PET-OMAD-S (machine-learned potential) gives Ruddlesden–Popper O7Sr3V2 [I4/mmm, No. 139] a mean atomic volume of 12.1 Å³/atom. GGA-PBEsol predicts that Pb2SSe [P3m1] has a mean atomic volume of 33.3 Å³/atom. GGA-PBE gives trigonal ClCuLuN [P3m1, No. 156] a m_e* of 0.46 m0. AM05 predicts that tetragonal lutetium tantalate [P-4m2, No. 115] has a direction-averaged hole mass m_h (harmonic mean) of 1.341 m0. GGA-PBEsol predicts that monoclinic HfSi2Ti [P21/m, No. 11] ((100) biaxial strain, ε = +1%) has a theoretical energy band gap of 0.00 eV. WC gives Fe6ZnSi [P2/m] a density of states within about 0.2 eV of the Fermi energy of 0.645 states/eV per atom, a spin polarisation near the Fermi level of -1.16 % and a largest local spin magnetic moment μ_spin of 2.492 μ_B. LDA+U predicts that rhombohedral B2O7SrTi2 [R32, No. 155] (-1.5% [11-20] uniaxial strain) has a largest local spin magnetic moment μ_spin of 0.951 μ_B. PBE+D3(BJ) gives GeSn3S5Se3 [Pm] (-0.8% biaxial strain in the (001) plane) (remark: doubtful) a direction-averaged hole mass m_h (harmonic mean) of 0.609 m0.